DFT results

monoclinic ZrCl4 [P2/c, no. 13] / r2SCAN+rVV10 / net magnetization: 0.0 μ_B/atom
rhombohedral Li3AlF6 [R-3, no. 148] / r2SCAN / net magnetization: 0.0 μ_B/atom
tetragonal Ni2AlSi [P4/mmm, no. 123] / r2SCAN / net magnetization: 0.0 μ_B/atom
orthorhombic YbZn2 [Imma, no. 74] / r2SCAN / net magnetization: 0.0 μ_B/atom
Y2PBr2 [P-3m1] / r2SCAN+rVV10 / net magnetization: 0.0 μ_B/atom
monoclinic TlAgTiTe3 [P21/m, no. 11] / r2SCAN / net magnetization: 0.0 μ_B/atom
rhombohedral Li4Ca3(CO3)5 [R32, no. 155] / r2SCAN / net magnetization: 0.0 μ_B/atom
tetragonal BaMn2N2 [I4/mmm, no. 139] / r2SCAN / net magnetization: 0.0 μ_B/atom
RbMoO3Cl [Cm] / r2SCAN / net magnetization: 0.0 μ_B/atom
CsYCdSe3 [Cmcm] / r2SCAN+rVV10 / net magnetization: 0.0 μ_B/atom
orthorhombic RbBr2F [Cmcm, no. 63] / r2SCAN+rVV10 / net magnetization: 0.0 μ_B/atom
monoclinic ZrTiS4 [P2/m, no. 10] / r2SCAN+rVV10 / net magnetization: 0.0 μ_B/atom
cubic HfRh2Zn [Fm-3m, no. 225] / r2SCAN / net magnetization: 0.0 μ_B/atom
CsLaZnTe3 [Cmcm] / r2SCAN+rVV10 / net magnetization: 0.0 μ_B/atom
orthorhombic CuBi [Pmma, no. 51] / rev-vdW-DF2 / net magnetization: 0.0 μ_B/atom
rhombohedral Tl4CuSe3 [R3m, no. 160] / PBEsol / net magnetization: 0.0 μ_B/atom
rhombohedral GaAl2 [R-3m, no. 166] / r2SCAN / net magnetization: 0.0 μ_B/atom
orthorhombic ReO2 [Pbcn, no. 60] / r2SCAN / net magnetization: 0.0 μ_B/atom
tetragonal ZrGeTe [P4/nmm, no. 129] / rev-vdW-DF2 / net magnetization: 0.0 μ_B/atom
tetragonal Sr2MnZnSb2F2 [P-4m2, no. 115] / r2SCAN / net magnetization: 0.0 μ_B/atom
orthorhombic Li2AuAlAs2 [Ibam, no. 72] / r2SCAN+rVV10 / net magnetization: 0.0 μ_B/atom
orthorhombic Cs2HfF6 [Amm2, no. 38] / r2SCAN / net magnetization: 0.0 μ_B/atom
PtHf2N2Br4 [C2/m] / r2SCAN+D4 / net magnetization: 0.0 μ_B/atom
Mn3BN [Cmcm] / r2SCAN / net magnetization: 0.0 μ_B/atom